Calculations on GdSb11As12Te36 [Cm] with r2SCAN+rVV10 (remark: the magnetic order is undecided) yield a net magnetization of 0.1 Bohr magnetons per atom.
With r2SCAN meta-GGA, we obtain for Ti13Sn8N7 [R-3m] (remark: the magnetic order is undecided) a net magnetization of 0.0 Bohr magnetons per atom.
With r2SCAN meta-GGA, we obtain for HgGaO2 [P-1] a net magnetization of 0.0 Bohr magnetons per atom.
With HSE06+D3, we obtain for AgIn3As2S2 [P-4m2] a net magnetization of 0.0 Bohr magnetons per atom.
With GGA-PBEsol, we obtain for Nb5Tl2Te2 [P4/nmm] a net magnetization of 0.0 Bohr magnetons per atom.
Calculations on Zn3Ge7P6 [I-43m] with r2SCAN meta-GGA yield a net magnetization of 0.0 Bohr magnetons per atom.
With r2SCAN+U, we obtain for FeSi5O12 [P2] (remark: the magnetic order is undecided) a net magnetization of 0.2 Bohr magnetons per atom.
Calculations on CaSi7N10 [Pc] with r2SCAN meta-GGA yield a net magnetization of 0.0 Bohr magnetons per atom.